GGA-PBEsol predicts that V3Pd2Pt (P4/mmm, no. 123) has a calculated electronic band gap of 0.00 eV. SCAN+rVV10 predicts that Zr6AlCrO2 (Amm2, no. 38) has a calculated electronic band gap of 0.00 eV. HSE06+D3 predicts that POCl3 (Pmn21, no. 31) (at 3 GPa) has a calculated electronic band gap of 6.42 eV. rev-vdW-DF2 gives AgCuSe6 (C2/m, no. 12) (-1% biaxial strain in the (100) plane) a calculated electronic band gap of 0.00 eV. DD-r2SCANH gives PbTi2SnO6 (Amm2, no. 38) (-0.5% uniaxial strain along [100]) a calculated electronic band gap of 2.92 eV. GGA-PBEsol gives YCr2Si2 (I4/mmm) (-1% biaxial strain in the (001) plane) a calculated electronic band gap of 0.00 eV. rVV10 predicts that CO2 (Pa-3) (at 2 GPa) has a calculated electronic band gap of 6.68 eV. LDA+U predicts that Mn6FeInO2 (Fm-3m, no. 225) has a calculated electronic band gap of 0.00 eV.